First-principles data

At the AM05 level, Sn2GeSi (Pmm2, #25) ((001) biaxial strain, ε_∥ = +1.5%, ε_⊥ = 0) shows a DOS near E_F (about ±0.2 eV) of 0.072 states/eV per atom, an energy relative to the unstrained structure of 4.682 meV/atom and a direction-averaged in-plane stress σ_ip (positive for tension) of 1.732 GPa.

According to MVS, PdAu2Sn4 (R-3m) (+3% uniaxial strain along [0001]) has a DOS near E_F (about ±0.2 eV) of 0.380 states/eV per atom.

At the r²SCAN+rVV10 level, CoSi (Immm) (+2.25% shear strain between [010] and [001]) shows a DOS near E_F (about ±0.2 eV) of 0.519 states/eV per atom, a ⟨v_F⟩ of 3.054 10⁵ m/s, an energy relative to the unstrained structure of 2.635 meV/atom and a shear component of the stress tensor of 3.293 GPa.

At the GGA-PBEsol level, TaP2 (P6/mmm, #191) shows a DOS near E_F (about ±0.2 eV) of 0.630 states/eV per atom and a ⟨v_F⟩ of 6.537 10⁵ m/s.

According to GGA-PBEsol, Co3Ag2Cu (C2/m, #12) (lattice parameters set to Co3Ag2Al values) has a DOS near E_F (about ±0.2 eV) of 0.877 states/eV per atom, an electron spin polarization in an energy window around E_F of -65.35 % and a maximum atom-resolved spin moment of 1.740 μ_B.

At the LDA level, SnIn2Se2Te2 (R3m, #160) shows a DOS near E_F (about ±0.2 eV) of 0.257 states/eV per atom.

According to r²SCAN, HfNbIr4Zn2 (P4/mmm, #123) has a DOS near E_F (about ±0.2 eV) of 0.274 states/eV per atom.

At the HSE level, LaReSi2 (Cmcm, #63) shows a DOS near E_F (about ±0.2 eV) of 0.342 states/eV per atom.

According to r²SCAN, MoPt (P4/mmm, #123) has a DOS near E_F (about ±0.2 eV) of 0.795 states/eV per atom, a ⟨v_F⟩ of 4.741 10⁵ m/s, an orientationally averaged unscreened plasma frequency of 6.723 eV, an intraband plasma frequency ω_p (E ∥ ab) of 7.116 eV, a c-axis Drude plasma frequency of 5.858 eV and a direction-averaged ρλ of 6.980 10⁻¹⁶ Ω m².

At the r²SCAN+D3(BJ)+SOC level, ZrZnBi (I4/mmm, #139) shows a DOS near E_F (about ±0.2 eV) of 0.481 states/eV per atom.

At the WC level, TiMoAl2 (Imm2, #44) shows a DOS near E_F (about ±0.2 eV) of 0.728 states/eV per atom and a ⟨v_F⟩ of 2.578 10⁵ m/s.

According to r²SCAN, TiRhCo2 (I4/mmm) (at 4.5 GPa) has a DOS near E_F (about ±0.2 eV) of 1.031 states/eV per atom and a ⟨v_F⟩ of 2.430 10⁵ m/s.

According to optB88-vdW, MgMo2Rh3 (P4/mmm) has a DOS near E_F (about ±0.2 eV) of 0.666 states/eV per atom.

At the GGA-PBEsol level, Ag3BiS4 (I-42m, #121) shows a DOS near E_F (about ±0.2 eV) of 0.566 states/eV per atom.

At the HISS level, NiCu3In2 (P-3m1, #164) shows a DOS near E_F (about ±0.2 eV) of 0.239 states/eV per atom.

According to WC, GeSiC (Imm2, #44) (uniaxially strained by -1.5% along [100]) has a DOS near E_F (about ±0.2 eV) of 0.184 states/eV per atom.